{"compound": "inverse Heusler CoMn2Si", "system": "neutral manganese vacancy (next to 4 Mn and 4 Si), 32-site supercell, all Δμ = 0 relative to the elemental phases", "method": "MACE-MPA-0 (machine-learned potential)", "formation energy [eV]": 0.95}
{"compound": "B1 MgO", "system": "neutral interstitial oxygen, Mg-rich environment, 54 atoms per supercell", "method": "DFT-PBEsol", "formation energy [eV]": 8.21}
{"compound": "orthorhombic Al8MoTi3", "space_group": "No. 44", "system": "neutral interstitial boron atom, 24-site supercell, all Δμ = 0 relative to the elemental phases", "method": "DFT (LDA)", "remark": "doubtful: it includes the strain energy of another functional's geometry", "formation energy [eV]": 0.22}
{"compound": "orthorhombic P2Si", "space_group": "No. 55", "system": "neutral silicon vacancy (site 1 of 2), P-rich environment, 48 atoms per supercell", "method": "PBE+D3", "remark": "doubtful: it includes the strain energy of another functional's geometry", "formation energy [eV]": 2.18}
{"compound": "monoclinic Al4As2GaInP4", "space_group": "No. 5", "system": "neutral aluminum-on-gallium antisite defect, 48-site supercell, all Δμ = 0 relative to the elemental phases", "method": "DFT-r2SCAN", "remark": "doubtful: it includes the strain energy of another functional's geometry", "formation energy [eV]": -0.44}
{"compound": "orthorhombic AgBiK2", "space_group": "No. 63", "system": "neutral silver-on-bismuth antisite defect, 32-site supercell, all Δμ = 0 relative to the elemental phases", "method": "PBE+D3(BJ)", "remark": "doubtful: it includes the strain energy of another functional's geometry", "formation energy [eV]": 2.15}
{"compound": "trigonal Se7TeW4", "space_group": "No. 156", "system": "neutral interstitial tellurium, 36-site supercell, all Δμ = 0 relative to the elemental phases", "method": "DFT (LDA)", "remark": "doubtful: it includes the strain energy of another functional's geometry", "formation energy [eV]": 2.53}
{"compound": "ScInN2", "space_group": "R-3m", "system": "neutral Sc-on-In antisite, 32-atom cell, from the pure elements", "method": "PET-OMAD-S+D3(BJ) (machine-learned potential)", "formation energy [eV]": -4.37}
{"compound": "Ga4Al4P3As5", "space_group": "Pm", "system": "neutral Ga vacancy (site 4 of 4), 32-atom cell, from the pure elements", "method": "DFT-r2SCAN", "remark": "doubtful: it includes the strain energy of another functional's geometry", "formation energy [eV]": 4.41}
{"compound": "cubic AlCTi3", "space_group": "No. 221", "system": "neutral aluminum vacancy, 35-site supercell, all Δμ = 0 relative to the elemental phases", "method": "DFT-r2SCAN", "remark": "doubtful: it includes the strain energy of another functional's geometry", "formation energy [eV]": 3.89}
{"compound": "Co3NiSi8", "space_group": "Pmmm", "system": "neutral Co vacancy (site 1 of 2), 24-atom cell, from the pure elements", "method": "PET-OMat-S (machine-learned potential)", "formation energy [eV]": 2.43}
{"compound": "AuGa2", "space_group": "Fm-3m", "system": "neutral H interstitial, 24-atom cell, Ga-rich", "method": "DFT-r2SCAN", "formation energy [eV]": 0.91}